r²SCAN run on amorphous In-Ga-Zn-O (In:Ga:Zn = 3:2:1), Ga atom (bonded to 4 O; to 5 O without the defect; 3.34 Å from the defect) at an O vacancy (charge 0; the missing O was bonded to 1 In, 1 Ga and 1 Zn; nearest metals Zn at 2.1 Å, In at 2.3 Å, Ga at 2.5 Å, Ga at 2.6 Å and Zn at 3.2 Å) (remark: such values missed their lab check; a learned potential made the glass) finished: ⁷¹Ga quadrupole coupling constant (C_Q) = -30.7 MHz, electric field gradient asymmetry parameter = 0.72
r²SCAN run on amorphous In-Ga-Zn-O (In:Ga:Zn = 2:1:2), Ga atom (neighbours O at 1.84, 1.85 and 1.86 Å; H at 1.62 Å; nearest metal Zn at 2.95 Å; 1.62 Å from the defect) at an O vacancy holding one H (charge +1; as H on metal; the missing O was bonded to 1 In, 1 Ga and 1 Zn; nearest metals Ga at 1.9 Å, Zn at 2.2 Å, Zn at 2.7 Å, In at 3.0 Å and Ga at 3.7 Å) (remark: such values missed their lab check; a learned potential made the glass) finished: ⁷¹Ga quadrupole coupling constant (C_Q) = -10.3 MHz, electric field gradient asymmetry parameter = 0.64
r²SCAN run on amorphous Ga2O3, Ga atom (bonded to 4 O; 3.92 Å from the defect) at an O vacancy (charge 0; the missing O was bonded to 3 Ga; nearest metals Ga at 1.4 Å, Ga at 1.5 Å, Ga at 2.8 Å, Ga at 3.2 Å and Ga at 3.3 Å) (remark: such values missed their lab check; a learned potential made the glass) finished: ⁷¹Ga quadrupole coupling constant (C_Q) = 15.2 MHz, electric field gradient asymmetry parameter = 0.85
HSE06 on r²SCAN geometries run on amorphous gallium zinc oxide with an atomic Ga:Zn ratio of 5:1, Ga atom (bonded to 4 O; 2.54 Å from the defect) at interstitial H (charge +1; as a hydroxyl; nearest metals Ga at 2.4 Å, Ga at 2.5 Å, Ga at 2.5 Å, Zn at 3.0 Å and Ga at 3.1 Å) (remark: such values missed their lab check; a learned potential made the glass) finished: ⁷¹Ga quadrupole coupling constant (C_Q) = 24.6 MHz
LAK on r²SCAN geometries run on amorphous gallium zinc oxide with an atomic Ga:Zn ratio of 1:2, Ga atom (bonded to 4 O; 2.88 Å from the defect) at interstitial H (charge -1; as H on metal; nearest metals Zn at 1.6 Å, Ga at 2.9 Å, Zn at 3.0 Å, Zn at 3.2 Å and Ga at 3.4 Å) (remark: such values missed their lab check; a learned potential made the glass; usually not the lowest form at this charge) finished: ⁷¹Ga quadrupole coupling constant (C_Q) = 17.4 MHz
r²SCAN run on amorphous indium gallium oxide with an atomic In:Ga ratio of 1:2, Ga atom (bonded to 4 O; to 5 O without the defect; 2.02 Å from the defect) at an O vacancy (charge +2; the missing O was bonded to 1 In and 2 Ga; nearest metals Ga at 2.0 Å, Ga at 2.3 Å, In at 2.5 Å, Ga at 2.9 Å and Ga at 3.1 Å) (remark: such values missed their lab check; a learned potential made the glass) finished: ⁷¹Ga quadrupole coupling constant (C_Q) = 15.8 MHz, electric field gradient asymmetry parameter = 0.50
LAK on r²SCAN geometries run on amorphous In-Ga-Zn-O (In:Ga:Zn = 4:2:3), Ga atom (neighbours O at 1.81, 1.84 and 1.90 Å; H at 1.59 Å; nearest metal Zn at 2.95 Å; 1.59 Å from the defect) at an O vacancy holding one H (charge -1; as H on metal; the missing O was bonded to 2 In and 1 Ga; nearest metals In at 1.8 Å, In at 1.8 Å, Ga at 2.1 Å, In at 3.1 Å and Ga at 3.2 Å) (remark: such values missed their lab check; a learned potential made the glass; it may ionize in a larger cell; metals trap two of the electrons, and in HSE06 such forms are almost never as stable as charge +1) finished: ⁷¹Ga quadrupole coupling constant (C_Q) = 30.3 MHz, electric field gradient asymmetry parameter = 0.42
r²SCAN run on amorphous indium gallium oxide with an atomic In:Ga ratio of 1:5, Ga atom (with a share of the trapped electrons; neighbours O at 1.90, 1.91 and 1.95 Å; nearest metal Ga at 2.50 Å; 1.36 Å from the defect) at an O vacancy (charge 0; the missing O was bonded to 3 Ga; nearest metals Ga at 1.4 Å, Ga at 1.8 Å, Ga at 2.2 Å, Ga at 3.4 Å and Ga at 3.4 Å) (remark: such values missed their lab check; a learned potential made the glass) finished: ⁷¹Ga quadrupole coupling constant (C_Q) = -22.8 MHz, electric field gradient asymmetry parameter = 0.70
r²SCAN run on amorphous In-Ga-Zn oxide (In:Ga:Zn = 1:4:1), Ga atom (bonded to 5 O; 3.82 Å from the defect) at an O vacancy holding one H (charge -1; as H on metal; the missing O was bonded to 1 In, 1 Ga and 1 Zn; nearest metals Ga at 1.5 Å, In at 1.8 Å, Zn at 2.3 Å, In at 3.4 Å and Ga at 3.6 Å) (remark: such values missed their lab check; a learned potential made the glass; metals trap two of the electrons, and in HSE06 such forms are almost never as stable as charge +1) finished: ⁷¹Ga quadrupole coupling constant (C_Q) = -14.0 MHz, electric field gradient asymmetry parameter = 0.43
r²SCAN run on amorphous In-Ga-Zn-O (In:Ga:Zn = 2:3:1), Ga atom (bonded to 5 O; 2.64 Å from the defect) at an O vacancy holding two H (charge +2; as one H on metal and a hydroxyl; the missing O was bonded to 2 In and 2 Ga; nearest metals Ga at 1.9 Å, Ga at 2.4 Å, In at 2.5 Å, In at 3.0 Å and In at 3.4 Å) (remark: such values missed their lab check; a learned potential made the glass) finished: ⁷¹Ga quadrupole coupling constant (C_Q) = 17.4 MHz, electric field gradient asymmetry parameter = 0.23
HSE06 on r²SCAN geometries run on amorphous indium gallium oxide with an atomic In:Ga ratio of 1:1, Ga atom (bonded to 4 O; to 5 O without the defect; 2.42 Å from the defect) at an O vacancy holding one H (charge +1; as H on metal; the missing O was bonded to 3 In and 1 Ga; nearest metals In at 2.0 Å, In at 2.1 Å, Ga at 2.4 Å, In at 2.6 Å and In at 3.8 Å) (remark: such values missed their lab check; a learned potential made the glass) finished: ⁷¹Ga quadrupole coupling constant (C_Q) = 27.9 MHz
HSE06 on r²SCAN geometries run on amorphous gallium zinc oxide with an atomic Ga:Zn ratio of 2:1, Ga atom (neighbours O at 1.83, 1.85 and 1.95 Å; H at 1.52 Å; nearest metal Ga at 2.72 Å; 1.52 Å from the defect) at an O vacancy holding two H (charge 0; as two H on metals; the missing O was bonded to 3 Ga; nearest metals Ga at 1.8 Å, Ga at 2.1 Å, Ga at 2.2 Å, Zn at 3.4 Å and Ga at 3.5 Å) (remark: such values missed their lab check; a learned potential made the glass) finished: ⁷¹Ga quadrupole coupling constant (C_Q) = -35.0 MHz, electric field gradient asymmetry parameter = 0.84